| Compound | Space group | Functional | Remark | Result | experimental value |
|---|---|---|---|---|---|
| Sr3Al3NbSi2O14 | P321 | r²SCAN | - | κ$_{lat}$ along the a axis at 300 K from the phonon Boltzmann equation in r2SCAN 2.33 W m⁻¹ K⁻¹; b-axis κ$_{l}$ at T = 300 K obtained by solving the BTE with the r²SCAN functional 2.33 W m⁻¹ K⁻¹; lattice thermal conductivity along the c axis at 300 K (BTE, r2SCAN) 3.69 W m⁻¹ K⁻¹; Λ$_{50}$ at 300 K (phonon BTE, r2SCAN) 21.3 nm; average lattice thermal conductivity κ$_{L}$ at 300 K without isotope scattering (Boltzmann transport equation, r2SCAN) 2.80 W m⁻¹ K⁻¹; four-phonon (4ph) share of scattering among the phonons responsible for heat transport at 300 K from the Peierls–Boltzmann equation in r2SCAN 11.3 % | - |
| zinc-blende AlP | F-43m | r²SCAN | - | κ$_{lat}$ along the a axis at 300 K from the phonon Boltzmann equation in r2SCAN 106.44 W m⁻¹ K⁻¹; b-axis κ$_{l}$ at T = 300 K obtained by solving the BTE with the r²SCAN functional 106.44 W m⁻¹ K⁻¹; lattice thermal conductivity along the c axis at 300 K (BTE, r2SCAN) 106.44 W m⁻¹ K⁻¹; Λ$_{50}$ at 300 K (phonon BTE, r2SCAN) 192.7 nm; average lattice thermal conductivity κ$_{L}$ at 300 K without isotope scattering (Boltzmann transport equation, r2SCAN) 106.44 W m⁻¹ K⁻¹; four-phonon (4ph) share of scattering among the phonons responsible for heat transport at 300 K from the Peierls–Boltzmann equation in r2SCAN 9.0 % | thermal conductivity 0.9 W/(cm K), or 90 W/(m K) (zincblende) |
| MgSnO3 | R3c | r²SCAN | - | κ$_{lat}$ along the a axis at 300 K from the phonon Boltzmann equation in r2SCAN 16.54 W m⁻¹ K⁻¹; b-axis κ$_{l}$ at T = 300 K obtained by solving the BTE with the r²SCAN functional 16.54 W m⁻¹ K⁻¹; lattice thermal conductivity along the c axis at 300 K (BTE, r2SCAN) 20.50 W m⁻¹ K⁻¹; Λ$_{50}$ at 300 K (phonon BTE, r2SCAN) 90.5 nm; average lattice thermal conductivity κ$_{L}$ at 300 K without isotope scattering (Boltzmann transport equation, r2SCAN) 18.35 W m⁻¹ K⁻¹; four-phonon (4ph) share of scattering among the phonons responsible for heat transport at 300 K from the Peierls–Boltzmann equation in r2SCAN 3.0 % | MgSnO3 (phase not stated): thermal conductivity 0.0808 W/(cm K), or 8.08 W/(m K) (321.7 K, bulk density 5.18 g/cm3, water absorption 0.26%), thermal conductivity 0.0761 W/(cm K) (317.3 K, bulk density 5.18 g/cm3, water absorption 0.26%) |
| Li$_{2}$GeS$_{3}$ | Cmc2$_{1}$, orthorhombic | r²SCAN | - | κ$_{lat}$ along the a axis at 300 K from the phonon Boltzmann equation in r2SCAN 5.32 W m⁻¹ K⁻¹; b-axis κ$_{l}$ at T = 300 K obtained by solving the BTE with the r²SCAN functional 6.17 W m⁻¹ K⁻¹; lattice thermal conductivity along the c axis at 300 K (BTE, r2SCAN) 7.83 W m⁻¹ K⁻¹; Λ$_{50}$ at 300 K (phonon BTE, r2SCAN) 54.6 nm; average lattice thermal conductivity κ$_{L}$ at 300 K without isotope scattering (Boltzmann transport equation, r2SCAN) 6.56 W m⁻¹ K⁻¹; four-phonon (4ph) share of scattering among the phonons responsible for heat transport at 300 K from the Peierls–Boltzmann equation in r2SCAN 12.8 % | - |
| PrVO4 | P21/c | r²SCAN | - | κ$_{lat}$ along the a axis at 300 K from the phonon Boltzmann equation in r2SCAN 2.62 W m⁻¹ K⁻¹; b-axis κ$_{l}$ at T = 300 K obtained by solving the BTE with the r²SCAN functional 2.39 W m⁻¹ K⁻¹; lattice thermal conductivity along the c axis at 300 K (BTE, r2SCAN) 2.51 W m⁻¹ K⁻¹; Λ$_{50}$ at 300 K (phonon BTE, r2SCAN) 12.8 nm; average lattice thermal conductivity κ$_{L}$ at 300 K without isotope scattering (Boltzmann transport equation, r2SCAN) 2.39 W m⁻¹ K⁻¹; four-phonon (4ph) share of scattering among the phonons responsible for heat transport at 300 K from the Peierls–Boltzmann equation in r2SCAN 11.5 % | - |
| ScSbS$_{3}$ | P2$_{1}$/m, monoclinic | r2SCAN+rVV10 | - | κ$_{lat}$ along the a axis at 300 K from the phonon Boltzmann equation in r2SCAN 5.61 W m⁻¹ K⁻¹; b-axis κ$_{l}$ at T = 300 K obtained by solving the BTE with the r²SCAN functional 8.75 W m⁻¹ K⁻¹; lattice thermal conductivity along the c axis at 300 K (BTE, r2SCAN) 1.31 W m⁻¹ K⁻¹; Λ$_{50}$ at 300 K (phonon BTE, r2SCAN) 65.2 nm; average lattice thermal conductivity κ$_{L}$ at 300 K without isotope scattering (Boltzmann transport equation, r2SCAN) 5.24 W m⁻¹ K⁻¹; four-phonon (4ph) share of scattering among the phonons responsible for heat transport at 300 K from the Peierls–Boltzmann equation in r2SCAN 3.9 % | - |
| Sc$_{4}$GeTe$_{4}$ | C2/m, monoclinic | r²SCAN | without scattering by electrons | κ$_{lat}$ along the a axis at 300 K from the phonon Boltzmann equation in r2SCAN 3.87 W m⁻¹ K⁻¹; b-axis κ$_{l}$ at T = 300 K obtained by solving the BTE with the r²SCAN functional 6.24 W m⁻¹ K⁻¹; lattice thermal conductivity along the c axis at 300 K (BTE, r2SCAN) 3.80 W m⁻¹ K⁻¹; average lattice thermal conductivity κ$_{L}$ at 300 K without isotope scattering (Boltzmann transport equation, r2SCAN) 4.73 W m⁻¹ K⁻¹; largest eigenvalue of κ$_{lat}$ (r2SCAN, phonon BTE, T = 300 K) 6.24 W m⁻¹ K⁻¹ | - |
| V$_{2}$SiO$_{5}$ | I4$_{1}$/amd, tetragonal | r²SCAN | without scattering by spins | κ$_{lat}$ along the a axis at 300 K from the phonon Boltzmann equation in r2SCAN 11.44 W m⁻¹ K⁻¹; b-axis κ$_{l}$ at T = 300 K obtained by solving the BTE with the r²SCAN functional 11.44 W m⁻¹ K⁻¹; lattice thermal conductivity along the c axis at 300 K (BTE, r2SCAN) 5.28 W m⁻¹ K⁻¹; average lattice thermal conductivity κ$_{L}$ at 300 K without isotope scattering (Boltzmann transport equation, r2SCAN) 9.40 W m⁻¹ K⁻¹; largest eigenvalue of κ$_{lat}$ (r2SCAN, phonon BTE, T = 300 K) 11.44 W m⁻¹ K⁻¹ | - |